{"formula": "Ba2CuAgCd2S5", "sg": "Cm", "xc": "PET-OMAD-S+D3(BJ) (machine-learned potential)", "cell volume per atom [A^3/atom]": 21.6}
{"formula": "TaPt2Ag", "sg": "P4/mmm", "xc": "r2SCAN+SOC", "DOS within ~0.2 eV of EF [states/eV per atom]": 0.586, "average Fermi velocity [10⁵ m/s]": 4.292}
{"formula": "Ag2GaBSSe3", "sg": "P1", "case": "(001)-plane biaxial strain: +2%", "xc": "PBEsol+D3(BJ)", "energy difference ΔE with respect to the unstrained lattice [meV/atom]": 3.097, "half-trace of the in-plane stress tensor (compression negative) [GPa]": 1.257}
{"formula": "Ta3V2W", "sg": "Cmmm", "xc": "DFT-PBEsol", "theoretical band-gap energy [eV]": 0.00}
{"formula": "RbCdCl3", "sg": "P63/mmc", "case": "+1.5% biaxial strain in the (10-10) plane, other dimensions held", "xc": "ωB97X", "theoretical direct band gap [eV]": 9.613}
{"formula": "Al5NAs4", "sg": "R3m", "xc": "DFT-HSE06", "theoretical band-gap energy [eV]": 0.53}
{"formula": "pyrochlore indium pyrosilicate", "xc": "DFT-PBEsol", "average ε∞": 4.289, "directionally averaged long-wavelength refractive index": 2.071, "optical anisotropy Δn (ne − no)": 0.000}
{"formula": "AgCu4In", "sg": "F-43m", "xc": "SevenNet-0 (machine-learned potential)", "remark": "without LO-TO splitting", "highest Γ-point phonon frequency [cm⁻¹]": 284}
{"formula": "SrSnS2", "sg": "Pmc2_1", "xc": "DFT-HSE06", "theoretical band-gap energy [eV]": 0.58}
{"formula": "Heusler NbNi2Ga", "sg": "Fm-3m", "xc": "MS-B86bl", "DOS within ~0.2 eV of EF [states/eV per atom]": 0.568, "average Fermi velocity [10⁵ m/s]": 3.522}
{"formula": "Hf6Al3C2N", "sg": "C2/m", "xc": "DFT-r2SCAN", "DOS within ~0.4 eV of EF [states/eV per atom]": 0.281, "maximum zone-centre vibrational frequency of the computational cell [cm⁻¹]": 638.5, "mixing enthalpy with respect to R-3m Hf2AlN and R-3m Hf2AlC [meV/atom]": -18.23}
{"formula": "BaSr2MgTe4", "sg": "P2/m", "xc": "MN15", "theoretical direct band gap [eV]": 3.288}